Computed values

* LaGaP [C2/m]: r2SCAN+rVV10 unscreened free-electron (Drude) plasma energy 4.60 eV, lowest of the three principal unscreened plasma energies 2.64 eV, lowest-energy plasmon 13.39 eV, solar absorptance α$_{s}$ (opaque) 49 %, T$_{vis}$ of a 10 nm film 54 %, spectral width of the hyperbolic regime 0.41 eV
* monoclinic Sc$_{2}$AlSi$_{2}$ [C2/m]: r2SCAN meta-GGA unscreened free-electron (Drude) plasma energy 2.87 eV, lowest of the three principal unscreened plasma energies 2.54 eV, lowest-energy plasmon 16.27 eV, solar absorptance α$_{s}$ (opaque) 45 %, T$_{vis}$ of a 10 nm film 23 %, spectral width of the hyperbolic regime 0.00 eV